Within r2SCAN+rVV10, acetic acid adsorbed on TiN(111), with a full layer of O in the places of the next N, and H on one O in three (0.93 nm² cell) (remark: not checked against measurements) is found to have a molecular adsorption energy (negative if bound) of -0.96 eV.